According to PBEsol (partly with r2SCAN force constants) + T-matrix and Boltzmann transport, interstitial Cr in 4H-SiC [P63mc] (4H structure, +1 charge state, spin moment 1 μB, carrier scattering excluded, n_def = 1×10²⁰ cm⁻³, isotropic average) (remark: the same calculation in r2SCAN missed its lab check on dopants that give free carriers; the defect's scattering is probably a little low; leaves out scattering by the defect's spin or reorientation) has a lattice thermal conductivity reduction at 300 K of 49 % and a defect-induced thermal resistivity at 300 K of 2.2 m K/kW.
At the PBE0-D3(BJ)//ωB97X-D3(BJ) level, gaseous Cr(CO)5(NCMe) (name: (acetonitrile)pentacarbonylchromium) (remark: not checked against measurements; the ion may have a lower form) shows an adiabatic electron affinity (AEA) with the anion as a loose complex of fragments of 1.27 eV.
According to TASK, O interstitial near the m-HfO2(001)/a-SiO2 interface (2.3 Å into the monoclinic HfO2 from interface 2, bonded to 3 Hf at charge 0, bonded to 3 Hf at charge -2) (remark: one site in one model; a metastable level in HSE06; the defect moves or rebonds away from this site; its depth differs with its charge; the same calculation in HSE06 missed its lab check) has a Fermi level above the monoclinic HfO2 VBM at which charge states -1 and -2 have equal formation energy of 1.51 eV.
According to r2SCAN on HSE06 geometries, Hf on Al's site next to interstitial H in α-Al2O3 [R-3c] (charge -1, spin 1/2, about C1 symmetry, nucleus: O with 3 Al at 1.81 to 1.91 Å and 1 Hf at 2.09 Å, 2.09 Å from the atom with the most spin) (remark: the sign means little, as η is near 1) has an electric quadrupole interaction constant eQV_zz/h of O-17 of 2.67 MHz.
At the DFT-HSE06 level, substitutional Zn on the Sn site neighboring substitutional Ta on the Sn site in rutile SnO2 [P42/mnm] (charge 0, spin 1/2, about Cs symmetry, nucleus: Sn with 6 O at 2.01 to 2.14 Å, 2.14 Å from the atom with the most spin) shows a site spin magnetisation (Voronoi-cell integration) of -0.006 electrons, a s-orbital spin population in the atom's PAW sphere of -0.004 electrons, a spin-up minus spin-down p occupation in the atom's PAW sphere of -0.007 electrons, a d contribution to the site's PAW-sphere spin magnetisation of -0.002 electrons and a f-orbital spin population in the atom's PAW sphere of 0.001 electrons.
According to r2SCAN ΔSCF, an O atom (neighbours Zn at 1.98 Å (which has 5 O), In at 2.06 Å (5 O), In at 2.18 Å (5 O); 3.78 Å from the defect) at an O vacancy with one H 4.4 Å away (charge -1; as H on metal; the missing O was bonded to 3 In; the metals nearest to the vacant site are In at 1.5 Å, In at 2.2 Å, Ga at 2.5 Å, In at 2.7 Å and In at 3.5 Å) in amorphous In-Ga-Zn-O (In:Ga:Zn = 3:1:2) (remark: not checked against measurements; a learned potential made the glass; it may ionize in a larger cell; metals trap two of the electrons, and in HSE06 such forms are almost never as stable as charge +1; includes a lasting rearrangement of the glass; without the cell's charged background, about 0.2 eV higher per unit of positive charge) has an O 1s binding energy relative to the average for oxygen in the defect-free film of -0.89 eV.
According to DFT (LDA), wurtzite GaN alloyed with Be and Si at 4.17% and 4.17% of the cation sites, respectively (σ = 0, Ga44Be2Si2N48 SQS (one configuration), homogeneous P reversal, wurtzite → h-BN-like → inverted wurtzite) (remark: not checked against measurements) has a transition-state energy for polarization switching, relative to the initial polar state of 477.8 meV per formula unit, an end-point energy difference of the switching path (final minus initial) at fixed dopant arrangement of -1.3 meV per formula unit and a spontaneous polarization Ps (half the switched charge along c) of 138.5 μC/cm².
At the dielectric-dependent r2SCAN hybrid on r2SCAN geometries level, substitutional Mg on the Al site at a perfect basal ⟨a⟩ screw dislocation in AlN [P63mc] (Burgers vector 1/3⟨11-20⟩, line along ⟨11-20⟩, core structure: shuffle set, in the middle of a six-membered ring, one defect per 12.4 Å of line) (remark: the same calculation in r2SCAN missed its lab check in Si) shows a segregation energy to the dislocation for charge state -1, sign chosen so that positive means attraction of 0.95 eV.